harmonic transition-state theory on optB88-vdW//rev-vdW-DF2 predicts that the cleavage of adsorbed SiBrN(CH$_3$)$_2$ into adsorbed SiN(CH$_3$)$_2$ and one Br adatom on the Si-terminated (021) face of TiSi$_2$ in the C49 structure (lattice constants ordered a < c < b) (remark: the same calculation in rev-vdW-DF2 missed its lab check on barriers) has a log10(k$_f$/s⁻¹) at 200 °C of 9.4, a log10(k$_f$/s⁻¹) at 300 °C of 10.2, a log10(k$_f$/s⁻¹) at 400 °C of 10.8 and a 300 °C reverse rate constant per site at unit coverages, log10(k/s⁻¹) of 4.4. harmonic transition-state theory on rev-vdW-DF2 predicts that the reaction CH3CH(CH3)OH* → CH3C(CH3)OH* + H* on Ru(0001) precovered with 2.9 PF3 per nm² (1.02 nm² cell) (remark: this method missed its lab check on clean surfaces' barriers; may be too fast, as any rise to the separated fragments isn't counted) has a log10(k$_f$/s⁻¹) at 200 °C of 4.9, a log10(k$_f$/s⁻¹) at 300 °C of 6.2 and a log10(k$_f$/s⁻¹) at 400 °C of 7.1. harmonic transition-state theory on r2SCAN+rVV10//rev-vdW-DF2 predicts that the H$_2$O$_2$* → 2 OH* step on the Rh(111) surface at an EtCp precoverage of 1.9 per nm² (1.57 nm² cell) (remark: the same calculation in rev-vdW-DF2 missed its lab check on clean surfaces' barriers; the slab's lower magnetic state isn't used) has a log10(k$_f$/s⁻¹) at 200 °C of 13.0, a log10(k$_f$/s⁻¹) at 300 °C of 13.1, a log10(k$_f$/s⁻¹) at 400 °C of 13.1 and a 300 °C reverse rate constant per site at unit coverages, log10(k/s⁻¹) of -14.1. harmonic transition-state theory on optB88-vdW//rev-vdW-DF2 predicts that scission of the bond between Al and N(CH$_3$)$_2$ in Al(N(CH$_3$)$_2$)2(acac)* giving Al(N(CH$_3$)$_2$)(acac)* + N(CH$_3$)$_2$* on the Al/Ru-terminated RuAl(110) slab (acac: acetylacetonate) (remark: the same calculation in rev-vdW-DF2 missed its lab check on barriers) has a log10(k$_f$/s⁻¹) at 200 °C of 4.2, a log10(k$_f$/s⁻¹) at 300 °C of 5.8, a log10(k$_f$/s⁻¹) at 400 °C of 7.0, a 300 °C reverse rate constant per site at unit coverages, log10(k/s⁻¹) of 4.0 and a reactive sticking coefficient at 300 °C (log10) of 0.0. harmonic transition-state theory on r2SCAN+rVV10//rev-vdW-DF2 gives the reaction Pt(CH3)2(CO)2* → Pt(CH3)(CO)2* + CH3* on Si-terminated PtSi(011) (axes b < a < c) precovered with 15.8 Si per nm² (1.58 nm² cell) (remark: the same calculation in rev-vdW-DF2 missed its lab check on clean surfaces' barriers; the surface itself rearranges; the barrier may be too high, as the path starts above the reactants' lowest state; the search may have missed a lower arrangement of the layer; may be too fast, as any rise to the separated fragments isn't counted) a log10(k$_f$/s⁻¹) at 200 °C of 5.0, a log10(k$_f$/s⁻¹) at 300 °C of 6.1 and a log10(k$_f$/s⁻¹) at 400 °C of 6.9. harmonic transition-state theory on rev-vdW-DF2 gives SiH$_3$Cl* → SiH$_3$* + Cl* on Co/Si-terminated CoSi(100) with 3.4 preadsorbed CH$_2$CHCH$_2$ per nm² (1.17 nm² cell) (remark: this method missed its lab check on clean surfaces' barriers; the layer rearranges into a higher form than its reference, and a lower one may exist; it may split as it lands) a log10(k$_f$/s⁻¹) at 200 °C of 5.0, a log10(k$_f$/s⁻¹) at 300 °C of 6.3 and a log10(k$_f$/s⁻¹) at 400 °C of 7.2. harmonic transition-state theory on r2SCAN+rVV10//rev-vdW-DF2 gives the reaction Al(CH3)2Cl* → Al(CH3)2* + Cl* on Al-terminated θ-CuAl2(001) precovered with 2.2 Me-amd per nm² (1.83 nm² cell, Me-amd: N,N'-dimethylacetamidinate) (remark: the same calculation in rev-vdW-DF2 missed its lab check on clean surfaces' barriers; the layer rearranges into a lower form than its reference; the layer has a lower arrangement that the search missed; counts from the reactant's rearranged layer; the top may be too high, as its layer is in a higher form than the reactant's; may be too fast, as any rise to the separated fragments isn't counted) a log10(k$_f$/s⁻¹) at 200 °C of 8.7, a log10(k$_f$/s⁻¹) at 300 °C of 9.5 and a log10(k$_f$/s⁻¹) at 400 °C of 10.0. harmonic transition-state theory on rev-vdW-DF2 gives the dissociation of adsorbed N$_2$O into adsorbed NO and N on O-precovered Ir(111) (9.7 O atoms per nm²) (1.03 nm² cell) (remark: this method missed its lab check on clean surfaces' barriers; the layer rearranges into a higher form than its reference, and a lower one may exist; the search may have missed a lower arrangement of the layer) a log10(k$_f$/s⁻¹) at 200 °C of -3.3, a log10(k$_f$/s⁻¹) at 300 °C of -0.8, a log10(k$_f$/s⁻¹) at 400 °C of 0.9, a 300 °C reverse rate constant per site at unit coverages, log10(k/s⁻¹) of 6.5 and a log₁₀ of the reaction probability per gas-surface collision at 300 °C, without blocking by the layer of -13.3.